First-principles data

Compound & Case & Functional & Remark & ⁹⁹Tc nuclear quadrupole coupling constant (NQCC), eQV_zz/h [MHz] \\
\hline
β-Si₃N₄ & Tc_Si defect, charge 0, spin 1/2, about Cs symmetry, nucleus: Tc with 4 N at 1.87 to 2.02 Å, part of the defect and with the most spin & r²SCAN on HSE06 geometries & not checked against measurements & 33.4 \\